Calculated properties

D03 Fe₃Ni, (1 1 0) facet, 7.9 Å film by PBE -> magnetic moment 2.19 μB/atom
tetragonal TiVO₄ [I-4m2, no. 119] by PBE -> magnetic moment 0.17 μB/atom
CaRuO3 [Pnma], (100) surface, 11.1 Å film by PBEsol -> magnetic moment 0.30 μB/atom
hcp nickel [P6₃/mmc, no. 194], (0001) facet, 4.0 Å film by LDA -> magnetic moment 0.63 μB/atom